Task: estimate the PBEsol result for Hf2OSe (P6_3/mmc, No. 194).
Answer: compression modulus 167 GPa

Task: estimate the PET-OMat-S (machine-learned potential) result for AlFeMn (P4/nmm, No. 129).
Answer: isotropic shear modulus μ (Hill approximation) 96.04 GPa, Young's modulus (Voigt–Reuss–Hill average) 241.2 GPa, elastic stiffness c11 246.4 GPa, elastic stiffness c12 95.28 GPa, elastic stiffness c13 141.7 GPa and elastic stiffness c33 238.3 GPa